Crystal & Space group & Case & Functional & Remark & Result \\
\hline
α-cristobalite SiO2(101) with 2.4 OSiMe3 and 2.4 OH per nm² & - & surface C atom (bonded to 3 H, and to F of the adsorbate; 0.9 Å below the adsorbate-free surface's top heavy atom) beside reacted XeF2 (split into Xe (with no bond to the surface), F (on Si) and CH3F (with CH3 from the slab, with no bond to the surface)), coverage 0.61 per nm² & HSE06 ΔSCF on r²SCAN+rVV10 geometries & its lab check passed, but had no case like this; one of several forms of this termination; other products may be lower & C 1s XPS peak position on a binding-energy scale zeroed at the adsorbate-free surface's vacuum level and calibrated with one measured line 292.11 eV \\
the gas-phase dissociative ionization e⁻ + GaMe3(SMe2) → GaMe2(SMe2)⁺ + CH3 + 2 e⁻ & - & - & B2GP-PLYP-D3(BJ)//ωB97X-D3(BJ) & not checked against measurements & thermochemical threshold at 0 K 8.11 eV \\
one Cl atom replacing one O atom in a-InGaZnO$_4$ & - & site: O, original coordination: 2 Ga (1.83, 1.85 Å) + 1 Zn (1.96 Å), Fermi level: CBM, reference states: ½Cl$_2$ and ½O$_2$ & HISS & a learned potential made the glass; not checked against measurements; one site in one model & E$_f$ (q = +1) 2.42 eV \\
polar Pca2₁ phase of Hf$_{0.5}$Zr$_{0.5}$O$_2$ with 12.5 cat.% Sc and compensating vacancies on 3.12% of O sites & - & stress-free, Hf$_{14}$Zr$_{14}$Sc$_4$O$_{62}$ SQS supercell, one configuration & r²SCAN+rVV10 & - & average effective coordination number of Sc 6.2; mean bond length around Sc 2.135 angstrom; average effective coordination number of Hf 6.6; mean bond length around Hf 2.126 angstrom; average effective coordination number of Zr 6.5; mean bond length around Zr 2.138 angstrom \\
Si0.5Ge0.5(100)-(2×1), with one H on each dimer atom & - & reaction Si-H* + AlMe2(OiPr) → Si-AlMe(OiPr)* + CH4 (ligand exchange on a hydrogen-ended surface), 1.22 nm² cell & transition-state theory on r²SCAN+rVV10 & not checked against measurements; one random arrangement of the alloy & base-10 logarithm of the rate constant (s⁻¹) at 100 °C, with the adsorbed state as the initial state -2.1; base-10 logarithm of the rate constant (s⁻¹) at 200 °C, with the adsorbed state as the initial state 1.0; base-10 logarithm of the rate constant (s⁻¹) at 300 °C, with the adsorbed state as the initial state 3.0; base-10 logarithm of the rate constant (s⁻¹) at 400 °C, with the adsorbed state as the initial state 4.4 \\
neutral P atom interacting with a neutral Zr atom in vacuum & - & lowest-lying state found, classical elastic scattering, repulsive part of the interaction, vs. relative kinetic energy & scalar-relativistic CCSD(T) & not checked against measurements & σ$_{MT}$(E = 100 eV) 3.92 Å²; σ$_{MT}$(E = 300 eV) 2.34 Å²; σ$_{MT}$(E = 1000 eV) 1.12 Å²; σ$_{MT}$(E = 3000 eV) 0.535 Å² \\
gaseous VCl3(NHMe) & - & name: trichloro(methylamido)vanadium & ωB97M-V//ωB97X-D3(BJ) & - & ΔE$_{relax}$ (anion, neutral geometry → anion geometry) -0.55 eV \\
As dangling-bond centre with one As, one Ga and one In neighbour near the interface of Al$_2$O$_3$ and As-terminated In$_{0.5}$Ga$_{0.5}$As(001) & - & 1.4 Å into the In0.5Ga0.5As from interface 2, the lower As-terminated (001) face of In0.5Ga0.5As against Al2O3, total charge 0, reaction: among the atoms of As• + H2O, a step that breaks O-H and forms As-H & HISS & one path at one site in one model; a more direct path may be much lower; not checked against measurements & activation energy for the reverse reaction, E$_a$,r 0.40 eV \\
the gas-phase dissociative ionization e⁻ + GaPhCl2 → GaPhCl⁺ + Cl + 2 e⁻ & - & - & B2GP-PLYP-D3(BJ)//ωB97X-D3(BJ) & not checked against measurements & thermochemical threshold at 0 K 11.14 eV \\
clean NiAl(110) & - & S atom (bonded to C, and to Al and Ni of the surface) of intact adsorbed COS, surface coverage 1.08 nm⁻² & r²SCAN ΔSCF on r²SCAN+rVV10 geometries & its lab check passed, but had no case like this; at best metastable, as a reacted form is lower & E$_B$(S 2p3/2) (E$_F$ = 0, calibrated to one experimental line) 161.91 eV \\
CuAl$_2$ & I4/mcm & V_Cu–B complex & PBEsol on rescaled r²SCAN geometries & not checked against measurements & log₁₀ c$_v$ for 50% B trapping at 100 °C (c$_v$ in vacancies per host atom) -10.6; log₁₀ c$_v$ for 50% B trapping at 400 °C (c$_v$ in vacancies per host atom) -6.1; log₁₀ c$_v$ for 50% B trapping at 800 °C (c$_v$ in vacancies per host atom) -4.1 \\
SiOₓ glass (x = 1.75, simulated as Si$_{40}$O$_{70}$) & - & reaction Si-O + H2O → Si-OH + H-O of one molecule with one Si-O bond, at the TS for cleavage of one typical Si–O bond (length 1.62 Å, Si–O–Si angle 127°, Si center bound to 4 O, departing O to 2 Si) & r²SCAN+rVV10 & the glass is a bond-switching model & Bader charge on the attacked Si atom 3.26 e; AIM charge on the departing oxygen atom -1.54 e; Bader charge of the oxygen from the molecule -1.41 e; transferred-H Bader charge 0.65 e \\
unmodified ($\bar{1}$11) face of monoclinic-phase HfO$_2$ & - & etch step SF4(g) → F (on 1 Hf) + SF3 (on 2 Hf and 1 O) (SF4 breaking its S-F bond), simulation cell with a 1.31 nm² cross-section parallel to the surface & r²SCAN+rVV10 & not checked against measurements; no saddle was found & activation energy from the initial state 0.00 eV \\
clean tungsten (110) surface & - & reaction Hf(NMe2)4 → C8H23HfN4* + H* (by C-H scission; Hf(NMe2)4 = tetrakis(dimethylamido)hafnium) at a full inhibitor layer of butylamine (bound by BuNH2 → C4H10N* + ½ H2; 6.1 per nm²), less one molecule per cell,, cell footprint 1.48 nm² & rev-vdW-DF2//r²SCAN+rVV10 & not checked against measurements; from a constrained structure, not a true saddle & TS energy relative to separated reactants 4.81 eV; activation barrier relative to the adsorbed state 5.33 eV; ΔE‡ shift of the TS level by the inhibitor (inhibited − uninhibited, best site on each) 7.85 eV \\
La in place of Hf at the 180° domain wall on (110) in polar orthorhombic (Pca21) Hf0.5Zr0.5O2 & - & with the tetragonal pattern reversed and the polar layers in register, cations ordered in planes that alternate along c, charge -1, defect at (0, 0, 0) of the non-polar parent's cell, one defect per 74 Å² of wall, wall moving with oxygen crossing the cation plane & r²SCAN on r²SCAN+rVV10 geometries & not checked against measurements; the wall slides freely from some places; depends on the cell's width; uncorrected for its images' field, which can attract the wall & overall activation energy for the domain wall to cross the defect, easier direction 0.424 eV; ΔE$_{barrier}$ for the DW to pass the defect, overall, harder direction 0.493 eV \\
alpha-Al$_2$O$_3$ & R$\bar{3}$c & Mg$_{Al}$-V$_{Al}$ associate, charge -1, spin 1/2, about C1 symmetry, nucleus: Al with 6 O at 1.76 to 2.08 Å, 1.92 Å from the atom with the most spin & HSE06 & the ground state is unsure & ²⁷Al nuclear quadrupole coupling constant (NQCC) -4.62 MHz; quadrupolar asymmetry parameter η$_Q$ 0.46; Voronoi atomic spin population ρ -0.006 electrons; s-orbital spin population in the atom's PAW sphere -0.002 electrons; integrated p spin density inside the atomic PAW sphere -0.003 electrons; d-projected spin magnetization within the atom's PAW sphere -0.001 electrons \\
gaseous WH2 & - & name: tungsten dihydride & ωB97M-V//ωB97X-D3(BJ) & - & W 5d character of the excess-electron orbital in the relaxed anion 100 %; r$_{rms}$ of the extra electron's orbital in the relaxed anion 1.3 angstrom \\
an adlayer of atomic F on Ni/Si-terminated NiSi(111) & - & 1.16 nm² cell & RPBE//rev-vdW-DF2 & not checked against measurements; the surface itself rearranges; at best metastable in rev-vdW-DF2; lies above a mixture of thinner and denser layers in rev-vdW-DF2; may be far too high, as forms that rebuild the surface were set aside & mean formation energy per adsorbate at 13.0 per nm², against F$_2$(g) -3.39 eV \\
Y$_3$Os$_8$B$_6$ & Fmmm & relaxed using the r2SCAN functional, a the shortest axis and c the longest & HSE06 & - & a-axis ρ₀λ figure of merit in the constant-mean-free-path approximation 16.0 ×10⁻¹⁶ Ω m²; ρ₀λ product along b (constant mean free path approximation) 21.8 ×10⁻¹⁶ Ω m²; ρ₀λ product along c (constant mean free path approximation) 17.4 ×10⁻¹⁶ Ω m²; resistivity × mean free path (constant MFP, based on direction-averaged conductivity) 18.1 ×10⁻¹⁶ Ω m² \\
amorphous InGaZnO_x (In/Ga/Zn molar ratio 2/1/1) & - & Zn atom (bonded to 4 O; 2.72 Å from the defect) at an O vacancy holding one H (charge -1; as H on metal; the missing O was bonded to 2 In and 1 Ga; nearest metals In at 1.9 Å, Ga at 2.1 Å, In at 2.3 Å, Zn at 2.7 Å and Zn at 3.2 Å) & r2SCAN & such values missed their lab check; a learned potential made the glass; it may ionize in a larger cell; metals trap two of the electrons, and in HSE06 such forms are almost never as stable as charge +1 & electric quadrupole interaction constant C_Q(⁶⁷Zn) -23.0 MHz; η$_Q$ 0.64 \\
amorphous InGaZnO_x (In/Ga/Zn molar ratio 1/1/4) & - & Ga atom (neighbours O at 1.82, 1.85, 1.91 and 1.92 Å; nearest metal Zn at 2.96 Å), quenched structure 3, no defects & HSE06 ΔSCF on r²SCAN geometries & not checked against measurements; a learned potential made the glass & Ga 2p binding energy relative to the average for gallium in the defect-free film 0.15 eV \\
gas-phase dissociative ionization e⁻ + Ti(SiH3)(OMe)3 → Ti(SiH3)(OMe)2 + OCH3⁺ (rearranged) + 2 e⁻ & - & - & r²SCAN-D4//ωB97X-D3(BJ) & not checked against measurements & thermochemical threshold at 0 K 11.88 eV \\
HfZrO$_4$ & Cmmm & point defect C$_{O}$, site 4g, first coordination shell of 1 Hf and 2 Zr, d$_{avg}$ = 2.10 Å & DD-RSH-CAM & a further charge may be stable & highest stable defect charge state 4 e; lowest stable charge state -2 e \\
H2 adsorbed on β-Si3N4(0001) with 6.0 OH and 6.0 NH per nm² & - & coverage 0.67 per nm², intact & r²SCAN+rVV10 & the surface is metastable, as it has a lower form & slab deformation energy 0.00 eV; energy cost of distorting the adsorbate from its free geometry to its adsorbed geometry 0.00 eV; interaction energy of adsorbate and substrate frozen in their adsorbed geometries -0.07 eV; change in nonlocal dispersion energy on adsorption -0.04 eV; ZPE change on adsorption 0.06 eV; maximum harmonic frequency of the adsorbate 4387 cm⁻¹ \\
amorphous In2O3 & - & In atom (bonded to 6 O; 3.26 Å from the defect) at interstitial H (charge -1; as H on metal; nearest metals In at 1.8 Å, In at 2.0 Å, In at 2.8 Å, In at 3.2 Å and In at 3.3 Å) & r2SCAN & not checked against measurements; a learned potential made the glass; usually not the lowest form at this charge; without the cell's charged background, about 0.2 eV higher per unit of positive charge; with the core hole its sign may differ & initial-state ΔBE(In 1s) vs. the In mean in the defect-free film 0.35 eV; ΔE$_B$(In 1s, initial state) with respect to the same site in the defect-free cell 0.08 eV \\
reaction Zr(O)H$_2$⁺(g, rearranged) → Zr(O)H(g) + H⁺(g) & - & - & ωB97M-V//ωB97X-D3(BJ) & not checked against measurements & 0 K dissociation energy 9.14 eV \\
gas-phase formation of WF$_5$I and HF from WF$_6$ and HI by protonolysis & - & - & transition-state theory with Eckart tunneling on ωB97M-V//ωB97X-D3(BJ) & this method missed its lab check on rates; part of the path wasn't followed, so the barrier may be higher & log₁₀ of the rate coefficient in cm³ molecule⁻¹ s⁻¹ at 100 °C in the high-pressure limit -31.1; log₁₀ of the rate coefficient in cm³ molecule⁻¹ s⁻¹ at 200 °C in the high-pressure limit -27.2; log₁₀ of the rate coefficient in cm³ molecule⁻¹ s⁻¹ at 300 °C in the high-pressure limit -24.6; log₁₀ of the rate coefficient in cm³ molecule⁻¹ s⁻¹ at 400 °C in the high-pressure limit -22.8 \\
cyclo[C(CHCH$_3$)CHCHCHCH]* + O* → cyclo[C(CHCH$_2$)CHCHCHCH]* + OH* on Rh(111) & - & - & rev-vdW-DF2 & this method missed its lab check & reaction barrier referenced to the separately adsorbed reactants 1.33 eV \\
NH$_2$O⁻-induced splitting of Si(OH)$_2$F-OSiH$_3$ (SiO$_2$ model cluster) at its Si–O bond under aqueous conditions & - & extra explicit waters: 3, etchant: 1 M, mechanism: associative & B3LYP-D4/C-PCM & this method missed its lab check & ΔG at 25 °C from the lower to the upper of the two points defining the ωB97M-V barrier 76.4 kJ/mol \\
reaction Ir(MeCp)(chd)* + O* → Ir(chd)* + cyclo[C(CH3)(O)CHCHCHCH]* on Ir(111) & - & chd: 1,3-cyclohexadiene & optB88-vdW//rev-vdW-DF2 & this method puts whole depositions too far uphill & reaction energy with each species adsorbed separately -2.43 eV \\
aqueous cleavage of the Si-O bond of SiH(SiH3)2-OH (a cluster model of silicon) by HF2⁻ & - & extra explicit waters: 3, etchant: 1 M, mechanism: associative & LC-ωPBE-D3(BJ)/SMD//B3LYP-D4 & this method missed its lab check & G(reactant complex) − G(separated reactants) at 25 °C 24.0 kJ/mol; G(TS1) − ΣG(isolated reactants) at 25 °C (Si–F bond formation and 2 H transfers) 59.2 kJ/mol; free energy ΔG of the reaction intermediate referenced to infinitely separated reactants (adduct, 25 °C) 39.4 kJ/mol; ΔG‡ of TS2 (Si–O scission with 2 H transfers, 25 °C) measured from the separated reactants 48.1 kJ/mol; Gibbs free energy of the product complex relative to the separated reactants at 25 °C 7.5 kJ/mol \\
MoO$_2$I adsorbed on Si-terminated t-MoSi$_2$(112) & - & - & detailed balance with unit sticking on RPBE//rev-vdW-DF2 & the same calculation in rev-vdW-DF2 missed its lab check on binding energies; the surface itself rearranges & log10(k$_{des}$/s⁻¹) at 200 °C -19.5; log10(k$_{des}$/s⁻¹) at 300 °C -12.8; log10(k$_{des}$/s⁻¹) at 400 °C -8.1 \\